Calculated properties

PtAu3Pd2Cu6 in I4mm by EAM (force field) (remark: doubtful: it relaxed to a cell whose proportions differ from the given one's by over 8%) → average volume per atom 13.8 Å³/atom
Co2Pt3Mn4 in C2/m by MACE-MPA-0 (machine-learned potential) → average volume per atom 13.8 Å³/atom
Rb2MgI4 in I4/mmm by DFT-r2SCAN → average volume per atom 44.0 Å³/atom
Ti6Ni2N in C2/m by DFT-PBEsol → average volume per atom 13.7 Å³/atom
Pt3Au2 in C2/m by EAM (force field) → average volume per atom 15.8 Å³/atom
Mg6Y2Zr in P6/mmm by DFT-PBEsol → average volume per atom 24.0 Å³/atom
Pb4SnS4Se in Cm by PET-OMat-S (machine-learned potential) → average volume per atom 27.2 Å³/atom
WReS2Te2 in Cm by HSE06+D3(BJ) → average volume per atom 19.9 Å³/atom
BaMgAl2Si in Imm2 by PET-OMAD-S (machine-learned potential) → average volume per atom 23.0 Å³/atom
BaAl2Se4 in Cccm by DFT-r2SCAN → average volume per atom 29.2 Å³/atom
BaY2S3 in C2/m by DFT-PBEsol → average volume per atom 23.2 Å³/atom
CsRb4I5 in Immm by DFT-HSE06 → average volume per atom 53.3 Å³/atom
Zr2InAl in P4/mmm by r2SCAN+rVV10 → average volume per atom 20.4 Å³/atom
V3Mo2Pd in P4/mmm by DFT-PBEsol → average volume per atom 14.1 Å³/atom
IrCo5 in P-62m by PET-OMat-S (machine-learned potential) → average volume per atom 11.5 Å³/atom
Hf5ZrC4N2 in C2/m by DFT-r2SCAN → average volume per atom 12.3 Å³/atom